compound; space group; theory; result
MnCoGe; P3m1, no. 156; DFT-r2SCAN; "single-crystal elastic constant C11 270 GPa; single-crystal elastic constant C12 125 GPa; single-crystal elastic constant C13 69.0 GPa; single-crystal elastic constant C33 169 GPa; single-crystal elastic constant C44 45.3 GPa; single-crystal elastic constant C14 3.6 GPa"
Zn2SiO4; I-42m; DFT-r2SCAN; "single-crystal elastic constant C11 146 GPa; single-crystal elastic constant C12 92.4 GPa; single-crystal elastic constant C13 102 GPa; single-crystal elastic constant C33 135 GPa; single-crystal elastic constant C44 56.2 GPa; single-crystal elastic constant C66 47.6 GPa"
TbPtGe2; Immm; DFT-r2SCAN; "single-crystal elastic constant C44 73.7 GPa; single-crystal elastic constant C55 41.7 GPa; single-crystal elastic constant C66 59.6 GPa"
SrPd3; R-3m, no. 166; DFT-r2SCAN; "single-crystal elastic constant C11 154 GPa; single-crystal elastic constant C12 83.4 GPa; single-crystal elastic constant C13 74.2 GPa; single-crystal elastic constant C33 164 GPa; single-crystal elastic constant C44 35.7 GPa; single-crystal elastic constant C14 6.3 GPa"
anilite (Cu7S4); -; DFT-r2SCAN; "single-crystal elastic constant C44 8.8 GPa; single-crystal elastic constant C55 36.2 GPa; single-crystal elastic constant C66 11.5 GPa"
Nd3CuSiS7; P63, no. 173; DFT-r2SCAN; "single-crystal elastic constant C11 126 GPa; single-crystal elastic constant C12 41.8 GPa; single-crystal elastic constant C13 50.1 GPa; single-crystal elastic constant C33 109 GPa; single-crystal elastic constant C44 37.7 GPa"
Hf5ZrC6; C2/m, no. 12; DFT-r2SCAN; single-crystal elastic constant C46 8.4 GPa
AuScO2; R-3m; DFT-r2SCAN; "single-crystal elastic constant C11 216 GPa; single-crystal elastic constant C12 75.5 GPa; single-crystal elastic constant C13 113 GPa; single-crystal elastic constant C33 382 GPa; single-crystal elastic constant C44 17.8 GPa; single-crystal elastic constant C14 1.1 GPa"